* AlMg2Pd (0001) (space group P63/mmc), 12.9 Å slab: rev-vdW-DF2 electron work function 3.18 eV
* Cd2S3Se3Zn4 (space group P3m1), P_S (site 1 of 3), 1 in every 12 substituted: AM05 (remark: doubtful: it includes the strain energy of another functional's geometry) energy of substitution 1.89 eV
* ordered Hg0.5Zn0.5Se (space group Pna21): BLYP+D3 (remark: doubtful: the gap is so narrow that the bands may be inverted) directionally averaged hole effective mass (harmonic mean) 0.073 m0
* Hf5Zr3C8 (space group P3m1), neutral Zr vacancy (site 2 of 3), 48-atom cell: DFT (PBEsol) DOS near EF (about ±0.4 eV) 0.267 states/eV per atom
* Mo6Se8Sn (space group R-3), neutral V_Mo, calculated in a cell of 30 atoms: DFT (PBEsol) DOS near EF (about ±0.4 eV) 0.476 states/eV per atom
* CsTl3K4S4 (space group Pm): DFT (PBEsol) photon energy at which the absorption coefficient reaches 10 μm⁻¹ 2.346 eV, optical reflectivity at a wavelength of 589 nm 26.84 %, index of refraction n for 589 nm light 3.127, k at 589 nm 0.257, index of refraction n for 193 nm light 1.231, k at 193 nm 1.088
* CuP2Zr (100) (space group P4/nmm), 3.6 Å slab: MS-B86bl electron work function 4.25 eV
* AgBr4ClPb2 (space group C2/m): MACE-MPA-0+D3(BJ) (machine-learned potential) compression modulus 37 GPa
* BiBrCaS2 (space group C2/m): HSE12 calculated band-gap energy 2.98 eV
* In3S6Sb (010) (space group P21/m), 3.8 Å slab: rMS-RPBEl conduction band minimum below the vacuum level 3.88 eV
* NbSe5, sheet: WC DOS near EF (about ±0.4 eV) 0.328 states/eV per atom
* ordered SnZnTe0.75Se1.25 (space group Cmm2): rev-vdW-DF2 (remark: doubtful: the cell and its end members may not have kept one structure) mixing energy relative to SnZnSe2 and SnZnTe2 in the Pmn21 structure 20.11 meV/atom
* Ag2Ta3, (110)-oriented film, roughly 7 Å in thickness, outermost Ag sites occupied by Au: DFT (PBEsol) (remark: doubtful) DOS near EF (about ±0.2 eV) 0.762 states/eV per atom
* ordered BeIn2Si0.5Ge0.5N4 (space group Amm2): HSE06 hybrid DFT conduction-band effective mass 0.21 m0
* orthorhombic Se2Si: r2SCAN meta-GGA calculated largest spacing between adjacent energy levels near the Fermi level 2.061 eV, calculated occupied-unoccupied gap 2.061 eV [experiment: Se2Si (phase not stated): band gap = 2.4 eV]
* NiAs-type NbS (10-10), 14.1 Å slab: r2SCAN meta-GGA mean nearest-neighbour distance 2.465 Å, film thickness t from the outermost nuclear positions 13.40 Å, minimum atomic pair distance r_min 2.347 Å